Simulation summary

Q: What does HSE06 give for Ta_Al in alpha-Al2O3 [R-3c, no. 167] (charge -3, spin 1/2, about C1 symmetry, nucleus: Al with 6 O at 1.86 to 2.07 Å, 3.59 Å from the atom with the most spin) (remark: this charge is never the stable one; the isotropic part lacks core polarization)?
A: The ²⁷Al isotropic hyperfine coupling constant is 12.4 MHz and the ²⁷Al dipolar hyperfine coupling b (A∥ = a_iso + 2b) is 0.87 MHz.

Task: estimate the r2SCAN on HSE06 geometries result for the Ti_Al-Ge_Al complex in wurtzite AlN (charge -1, spin 1/2, about Cs symmetry, nucleus: Al with 4 N at 1.83 to 1.91 Å, 3.29 Å from the atom with the most spin, mean of 2 alike) (remark: the isotropic part lacks core polarization).
Answer: ²⁷Al isotropic hyperfine coupling constant 8.46 MHz and ²⁷Al dipolar hyperfine coupling b (A∥ = a_iso + 2b) 0.72 MHz